First-principles data

crystal, symmetry, system, theory, result
Li2ClBr, P-4m2, -, HSE06, calculated band gap 6.32 eV
calcium aluminum sulfide CaAl2S4, I422, -, HSE06, formation energy -1.54 eV per atom
Sr4N2ClI, R-3m, -, PET-OMat-S (machine-learned potential), elastic constant C44 22.77 GPa; Poisson's ratio (Hill average) 0.242; longitudinal speed of sound in a polycrystal 4.213 km/s; transverse speed of sound in a polycrystal 2.458 km/s; elastic Debye temperature 275.6 K
magnesium cadmium zinc telluride Mg2CdZnTe4, P-4m2, at 1.5 GPa, SevenNet-0 (machine-learned potential), volume 32.4 Å³ per atom